Compound; Symmetry; Case; Functional; Result
Hf2ZrRhAu2Al3; Amm2, no. 38; neutral interstitial H (H_{i}), 36-atom host supercell; r2SCAN+SOC; mean density of states in a window of roughly ±0.4 eV centred on EF 0.433 states/eV per atom
Pd4Cd3Ag2; Immm, no. 71; -; DFT (PBEsol); "mean density of states in a window of roughly ±0.4 eV centred on EF 0.340 states/eV per atom; Pd4Ag5–Pd4Cd5 mixing energy (I4/mmm endmembers as reference) -44.84 meV per atom"